First-principles data

## purple plague (AuAl$_{2}$) (Fm$\bar{3}$m), -1.5% [001] uniaxial strain
DFT-PBEsol results
density of states within about 0.2 eV of the Fermi level: 0.302 states/eV per atom
mean Fermi velocity: 10.77 10⁵ m/s
energy relative to the unstrained cell: 0.997 meV/atom
uniaxial stress, positive in tension: -1.173 GPa

## Co$_{6}$Cu (R$\bar{3}$m), (0001) plane strained biaxially by -1%
DFT-PBEsol results
density of states within about 0.2 eV of the Fermi level: 0.961 states/eV per atom
spin polarisation near the Fermi level: -66.86 %
largest spin moment on one atom: 1.648 μB
energy relative to the unstrained cell: 3.553 meV/atom
mean in-plane stress, positive in tension: -5.466 GPa

## K$_{2}$ZrWO$_{6}$ (P4/mmm)
DFT-r2SCAN results
density of states within about 0.2 eV of the Fermi level: 0.088 states/eV per atom

## Hf3TiN4 (Cmmm), +2% biaxial strain in the (100) plane, other dimensions held
DFT-PBE results
density of states within about 0.2 eV of the Fermi level: 0.387 states/eV per atom
energy relative to the unstrained cell: 16.35 meV/atom
mean in-plane stress, positive in tension: 11.38 GPa

## fcc Pt
DFT-PBE results
density of states within about 0.2 eV of the Fermi level: 1.887 states/eV per atom
mean Fermi velocity: 4.082 10⁵ m/s
shear modulus (Hill average): 60.37 GPa
Young's modulus (Hill average): 167.7 GPa
elastic constant C11: 313.0 GPa
elastic constant C12: 220.0 GPa
measured: shear modulus 63 GPa, Young's modulus 170 GPa (polycrystal, wire), C11 347 GPa (fcc), C12 250.7 GPa (fcc, 298 K)

## PdPt3 (Fm-3m)
DFT-PBEsol results
density of states within about 0.2 eV of the Fermi level: 0.952 states/eV per atom
mean Fermi velocity: 4.662 10⁵ m/s

## ZrTiSn$_{2}$Te$_{8}$, two-dimensional crystal
DFT-PBEsol results
density of states within about 0.2 eV of the Fermi level: 0.474 states/eV per atom

## ZrN (P6$_{3}$/mmc), (11$\bar{2}$0) biaxial strain, ε$_{∥}$ = -1.5%, ε$_{⊥}$ = 0
DFT-r2SCAN results
density of states within about 0.2 eV of the Fermi level: 0.248 states/eV per atom
energy relative to the unstrained cell: 11.67 meV/atom
mean in-plane stress, positive in tension: -10.39 GPa